First-principles data

formula & symmetry & case & method & remark & result \\
\hline
WMn₂Sn(110) slab & No. 225 & 4.3 Å slab & GGA-PBE & doubtful & near-Fermi-level density of states (DOS, window half-width ≈ 0.2 eV) 1.786 states/eV per atom \\
PbSnNF & Pmm2 & sheet, 2 layers & LDA & - & near-Fermi-level density of states (DOS, window half-width ≈ 0.2 eV) 0.304 states/eV per atom \\
WGeSi & - & (100)-oriented slab, thickness ~8 Å, Pt replacing the outermost Ge atoms & GGA-PBEsol & - & near-Fermi-level density of states (DOS, window half-width ≈ 0.2 eV) 0.708 states/eV per atom \\
LaSb₂(110) slab & No. 64 & 9.0 Å slab & PBE+D3(BJ) & doubtful & near-Fermi-level density of states (DOS, window half-width ≈ 0.2 eV) 0.391 states/eV per atom \\
GeSb₂Te₄ & No. 166 & - & PBE+rVV10L & doubtful & near-Fermi-level density of states (DOS, window half-width ≈ 0.2 eV) 0.322 states/eV per atom \\
Sc₂Co(101) slab & No. 140 & 4.2 Å slab & r²SCAN & - & near-Fermi-level density of states (DOS, window half-width ≈ 0.2 eV) 1.069 states/eV per atom \\
Al2Ni & P-3m1 & (11-20) surface, 5.6 Å film & GGA-PBE & doubtful: the k-mesh, or the interpolation on it, may be too coarse & near-Fermi-level density of states (DOS, window half-width ≈ 0.2 eV) 0.661 states/eV per atom \\
SrCd₂Sb₂ & No. 164 & - & GGA-PBEsol & doubtful & near-Fermi-level density of states (DOS, window half-width ≈ 0.2 eV) 0.029 states/eV per atom \\
Y₂Al₃As₂ & No. 12 & - & LDA & - & near-Fermi-level density of states (DOS, window half-width ≈ 0.2 eV) 0.329 states/eV per atom \\
Au & Fm-3m & (111) surface, 9.4 Å film & WC & - & near-Fermi-level density of states (DOS, window half-width ≈ 0.2 eV) 0.312 states/eV per atom \\
ZrTiSnSe6 & Cm & - & LDA & - & near-Fermi-level density of states (DOS, window half-width ≈ 0.2 eV) 0.265 states/eV per atom \\
SrPb & No. 63 & - & r²SCAN & - & near-Fermi-level density of states (DOS, window half-width ≈ 0.2 eV) 0.379 states/eV per atom; mean Fermi velocity ⟨v_F⟩ 5.301 10⁵ m/s \\
Ru2Cu3Al5 & C2/m & (110) surface, 11.9 Å film & GGA-PBEsol & - & near-Fermi-level density of states (DOS, window half-width ≈ 0.2 eV) 0.393 states/eV per atom \\
Re₂B(101) slab & No. 140 & 7.0 Å slab & LDA & - & near-Fermi-level density of states (DOS, window half-width ≈ 0.2 eV) 0.614 states/eV per atom \\
rutile VO2 & P42/mnm & (100) surface, 6.8 Å film & GGA-PBEsol & - & near-Fermi-level density of states (DOS, window half-width ≈ 0.2 eV) 0.427 states/eV per atom; spin polarization ratio near the Fermi energy 76.14 %; highest spin moment of any atom 1.442 μ_B \\
HfTaN₂(11-20) slab & No. 187 & 7.5 Å slab & r²SCAN & - & near-Fermi-level density of states (DOS, window half-width ≈ 0.2 eV) 0.462 states/eV per atom \\
NbWS4 & Pm & - & rev-vdW-DF2 & - & near-Fermi-level density of states (DOS, window half-width ≈ 0.2 eV) 0.437 states/eV per atom \\
GeC₃(100) slab & No. 44 & 4.2 Å slab & GGA-PBEsol & - & near-Fermi-level density of states (DOS, window half-width ≈ 0.2 eV) 0.203 states/eV per atom \\
Hf3CN2 & I4/mmm & (110) surface, 9.2 Å film & rev-vdW-DF2 & - & near-Fermi-level density of states (DOS, window half-width ≈ 0.2 eV) 0.195 states/eV per atom \\
Ag & - & - & GGA-PBE & - & near-Fermi-level density of states (DOS, window half-width ≈ 0.2 eV) 0.262 states/eV per atom; mean Fermi velocity ⟨v_F⟩ 14.24 10⁵ m/s \\
YHg & Pm-3m & (110) surface, 7.8 Å film & GGA-PBEsol & doubtful & near-Fermi-level density of states (DOS, window half-width ≈ 0.2 eV) 1.054 states/eV per atom \\
VCrP₂Se₈ & No. 5 & 2D form, 2 ML & LDA & - & near-Fermi-level density of states (DOS, window half-width ≈ 0.2 eV) 0.499 states/eV per atom; spin polarization ratio near the Fermi energy 75.57 %; highest spin moment of any atom 2.791 μ_B \\
C54 TiSi₂(001) slab & - & 10.6 Å slab & GGA-PBEsol & - & near-Fermi-level density of states (DOS, window half-width ≈ 0.2 eV) 0.558 states/eV per atom \\
NbSe₂ & No. 166 & 2D form, 4 ML & optB88-vdW & - & near-Fermi-level density of states (DOS, window half-width ≈ 0.2 eV) 0.678 states/eV per atom \\